Computed values

Crystal & Symmetry & System & Theory & Result \\
\hline
KMn$_{2}$Zn$_{2}$As$_{3}$ & No. 166 & - & r2SCAN meta-GGA & enthalpy of formation -0.49 eV per atom \\
PbSn$_{2}$F$_{6}$ & No. 2 & - & r2SCAN+rVV10 & enthalpy of formation -2.48 eV per atom \\
KBaBi$_{2}$O$_{6}$ & No. 225 & - & r2SCAN meta-GGA & crystal density 7.36 g/cm³; decomposition energy (negative if stable) -3 meV/atom; cohesive energy 4.11 eV per atom; electronic density of states at the Fermi level N(E$_{F}$) 0.07 per eV per atom \\
MgTiMo2O6 & Imm2 & transition: Néel & r2SCAN+U fit to orders & paramagnetic Curie temperature θ$_{p}$ by total-energy mapping of magnetic orders -156 K; spin-wave bandwidth from exchange constants fitted to magnetic orderings 21 meV; spin-wave velocity v$_{sw}$ from exchange constants fitted to different magnetic orders 6.8 km/s \\
ordered Sr$_{0.5}$Ca$_{0.5}$MnO$_{2}$ & No. 166 & - & r2SCAN+U & crystal density 4.80 g/cm³; decomposition energy (negative if stable) 72 meV/atom \\
ScSeBr & No. 59 & - & HSEsol & net spin moment 0.00 Bohr magnetons per atom \\
UHg$_{2}$Zn$_{2}$ & No. 139 & - & GGA-PBE & largest site-resolved magnetic moment 2.71 μ_B; magnetization 0.00 T; absolute value of the spin polarization at E$_{F}$ 0.0 %; ferromagnetic stabilization energy relative to the lowest competing magnetic order -8.6 meV per magnetic atom \\
Cr$_{4}$CN$_{3}$ & No. 187 & - & GGA-PBE & shear modulus G 252 GPa; Young's modulus 611 GPa \\